Computed values

When a (010) slab of Ca2PtP (about 9 Å thick, orientation given in the ordered crystal's axes, with strontium in place of the outermost calcium) is calculated with HISS (remark: doubtful: this k-mesh is coarse for a metal), the work function is 2.71 eV. When neutral Va(In) in Ni6InSn (P4/mmm, tetragonal) (32-atom simulation cell) is calculated with PBEsol (remark: doubtful), the net μ_spin per cell is 5.3 μ_B. When MgCdZn3Te5 (Cm, monoclinic) is calculated with PET-OMAD-S (machine-learned potential), the bulk elastic modulus is 43 GPa. When Pb(Mg) (next to 8 Pt and 4 Zn) in Mg3Pt4Zn (C2/m, monoclinic) (substituted fraction x = 1/12) is calculated with LDA (remark: doubtful: it includes the strain energy of another functional's geometry), the substitutional energy is 2.19 eV. We ran r2SCAN on Nb2Ru6B (Fm-3m) and found that its density of states within about 0.4 eV of the Fermi energy is 0.653 states/eV per atom. We ran HSE12s on a (110)-oriented MgSc5Pt4 surface (P4/mmm, tetragonal) (9.4 Å slab) and found that its calculated band gap is 0.00 eV. When a neutral Ba vacancy in BaIr2Sn2 (I4/mmm) (25-atom cell, from the pure elements) is calculated with MS-B86bl (remark: doubtful: it includes the strain energy of another functional's geometry), the E_f is 3.16 eV. When Hf2Ni2AlSb (I-42d) is calculated with mBJ, the calculated band gap is 0.48 eV.